Calculated properties

Calculations on Tl₂Zn [#140] (at the lattice parameters of ZnIn₂) with HSE06 yield a calculated band gap Eg of 0.00 eV.
Calculations on CdMg₂Te₄Zn [#115] with PBE0 yield a calculated band gap Eg of 3.04 eV.
With PBEsol, we obtain for Al₂As₂CdO₂Zn [#4] a calculated band gap Eg of 0.41 eV.
With HISS, we obtain for CaNbO₃ [#74] a calculated band gap Eg of 0.00 eV.
Calculations on Hf₂InNb [#123] with LDA yield a calculated band gap Eg of 0.00 eV.
With PBEsol, we obtain for CdFeTi₄ [#123] a calculated band gap Eg of 0.00 eV.
With GW (G0W0 from r2SCAN), we obtain for BaScSiF [P4/nmm] (+0.75% biaxial strain in the (100) plane) a calculated band gap Eg of 1.69 eV.
With HISS+SOC, we obtain for As₅B₂Ga₂In [#160] (at a pressure of 6 GPa) a calculated band gap Eg of 0.56 eV.